Simulation summary

formula, case, theory, calculated maximum gap around the Fermi energy [eV], calculated energy of the lowest unoccupied state relative to the highest occupied state [eV]
β-quartz BeF₂, "Ga at the Be position, 1 out of 9", GGA-PBE, 4.170, 0.701